compound & space group & theory & result \\
\hline
La2Zn2O5 & Pnma & HSE06 & calculated least direct gap 3.40 eV \\
YInN2 & Pmma, orthorhombic & r²SCAN & density 6.04 g/cm³; energy above competing phases 109 meV/atom; cohesive energy 4.94 eV/atom \\